When Sb at the Ag position in Ti₂Ag (#139) (1-in-9 replacement) is calculated with DFT-PBEsol, the substitution energy E_sub is -0.66 eV.
We ran MACE-MPA-0 (machine-learned potential) on a (100)-oriented surface of YPd₂Si (#62) (10.9 Å slab) and found that its surface formation energy is 1.48 J/m².